According to r²SCAN, monoclinic CrFeMn2Ta2 (C2/m) (remark: doubtful) has a ⟨d⟩ from the Ta site to its 16 NNs of 2.891 Å.